Crystal  Space group  Method  Result
Rb$_7$CaLu$_6$F$_{27}$  Immm  DFT-r2SCAN  volume per atom 19.8 Å3/atom
Heusler LiNi2Ge  Fm-3m  DFT-r2SCAN  α$_{sol}$ (flat surface) 38 %; localised surface plasmon Q factor (−ε$_1$/ε$_2$) for 633 nm light 0.30; power reflection coefficient at 633 nm 52 %; light transmittance τ$_v$ of a layer of thickness 10 nm under daylight illumination 37 %; polarization contrast in reflectance at 633 nm 0 points; mean imaginary relative permittivity ε″ due to interband transitions in the 800–2500 nm range 10.6